Computed values

| crystal | space group | theory | remark | bulk modulus [GPa] |
|---|---|---|---|---|
| B2 PdAl | Pm-3m | PBEsol | - | 171 |
| NbTi2O6 | C222 | MACE-MPA-0 (machine-learned potential) | - | 67 |
| GeHf$_2$O$_6$ | C2 | MACE-MPA-0+D3(BJ) (machine-learned potential) | - | 51 |
| SrPbHf$_2$O$_6$ | P4/mmm | PBEsol | - | 178 |
| GaBSb2 | P-4m2 | r2SCAN | - | 72 |
| Hg$_3$S$_2$Se | P3m1 | PET-OMat-S (machine-learned potential) | - | 46 |
| HfMg2 | Fd-3m | MACE-MPA-0 (machine-learned potential) | - | 74 |
| cubic perovskite SrTaO$_3$ | Pm-3m | PET-OMAD-S (machine-learned potential) | - | 189 |
| YSc$_6$AlN$_8$ | Pm | SevenNet-l3i5 (machine-learned potential) | - | 190 |
| CdZr$_2$NiIn | Cmmm | PET-OMat-S (machine-learned potential) | - | 95 |
| Ru$_3$Rh | P-6m2 | PET-MAD-S 1.6 (machine-learned potential) | - | 267 |
| NbCo$_2$Al | P4/mmm | PBEsol | doubtful | 185 |